Simulation summary

Compound	observed	Theory	Density of states N(E) averaged over approximately E$_{F}$ ± 0.2 eV [states/eV per atom]	Average Fermi velocity [10⁵ m/s]	Shear modulus (VRH average) [GPa]	VRH Young's modulus [GPa]	Elastic stiffness coefficient c$_{11}$ [GPa]	Elastic stiffness coefficient c$_{12}$ [GPa]
fcc palladium	shear modulus 43.6 GPa (fcc), Young's modulus 124 GPa (in tension), C11 227.1 GPa (single crystal, 300 K), C12 176.1 GPa (0 K, adiabatic)	PBEsol	2.144	2.951	52.78	145.9	245.5	185.8